Calculated properties

r²SCAN+D3(BJ)-ATM run on C12H16CdN2O8 (C2/m) (remark: doubtful) finished: hole effective mass m_h* harmonically averaged over directions = 4.330 m0
r2SCAN run on PdCsO6Br (P312) (remark: doubtful) finished: hole effective mass m_h* harmonically averaged over directions = 5.910 m0
r²SCAN+D3(BJ) run on CF2OS (P21/c) (remark: doubtful) finished: hole effective mass m_h* harmonically averaged over directions = 3.483 m0
optB88-vdW run on C5BCl2MnO5 (Fdd2), P = 1 GPa (remark: doubtful) finished: hole effective mass m_h* harmonically averaged over directions = 6.628 m0
HSEsol run on NaMgAsO4 (I-4) (remark: doubtful) finished: hole effective mass m_h* harmonically averaged over directions = 5.411 m0
EV93 run on AlGa3S4I4 (Cm) finished: hole effective mass m_h* harmonically averaged over directions = 0.860 m0
r2SCAN run on lithium barium orthosilicate (I-42m), biaxially strained by -1% in the (100) plane (remark: doubtful) finished: hole effective mass m_h* harmonically averaged over directions = 1.224 m0
LDA+U run on Zn2SO4 (P2/c) finished: hole effective mass m_h* harmonically averaged over directions = 0.629 m0
LDA run on Sn4PtS10 (P-3m1) finished: hole effective mass m_h* harmonically averaged over directions = 1.998 m0
PBEsol run on Mg4KAs3 (R-3m), fixed KMg4Sb3 cell (remark: doubtful: the gap is so narrow that the bands may be inverted) finished: hole effective mass m_h* harmonically averaged over directions = 0.151 m0
TASK run on AuLiRb2H6 (I4/mmm), uniaxial strain ε = +1% along [100] (remark: doubtful) finished: hole effective mass m_h* harmonically averaged over directions = 1.123 m0
r2SCAN run on Al3In4As6Sb (R3m) finished: hole effective mass m_h* harmonically averaged over directions = 0.183 m0
HSE06+D3 run on C6H6N2O4S (Cc) (remark: doubtful) finished: hole effective mass m_h* harmonically averaged over directions = 2.934 m0
PBEsol run on SnLi8GeO8 (Amm2), sheared by +4.5% between the [010] and [001] axes finished: hole effective mass m_h* harmonically averaged over directions = 1.522 m0, median energy of optical transitions = 9.080 eV, energy relative to the unstrained structure = 2.618 meV atom⁻¹, stress in shear = 1.838 GPa
PBEsol run on Ag3NbS3Se (R3m) finished: hole effective mass m_h* harmonically averaged over directions = 0.676 m0
r2SCAN run on KLiMoO4 (I-4) (remark: doubtful) finished: hole effective mass m_h* harmonically averaged over directions = 5.433 m0
r2SCAN run on Sr2Se3 (P-1) (remark: doubtful) finished: hole effective mass m_h* harmonically averaged over directions = 0.870 m0
r2SCAN run on ZnWO4 (P2/c), +2% biaxial strain in the (010) plane (remark: doubtful) finished: hole effective mass m_h* harmonically averaged over directions = 1.619 m0
r²SCAN+rVV10 run on InAlAu2Ti2 (P-4m2) finished: hole effective mass m_h* harmonically averaged over directions = 1.313 m0
LDA run on C13H6F3I2N (P212121), P = 6 GPa finished: hole effective mass m_h* harmonically averaged over directions = 1.089 m0
HSE06 run on SnIn2SrO6 (R-3), (0001) plane strained biaxially by +1%, remaining dimensions unchanged (remark: doubtful) finished: hole effective mass m_h* harmonically averaged over directions = 1.761 m0
LDA run on gallium(II) bromide (C2/m), P = 3 GPa finished: hole effective mass m_h* harmonically averaged over directions = 0.550 m0
HSE06 run on CuSrOF (P4/nmm) (remark: doubtful) finished: hole effective mass m_h* harmonically averaged over directions = 3.013 m0
r²SCAN+rVV10+SOC run on C10H9BrClNO2 (P21), P = 4 GPa finished: hole effective mass m_h* harmonically averaged over directions = 2.751 m0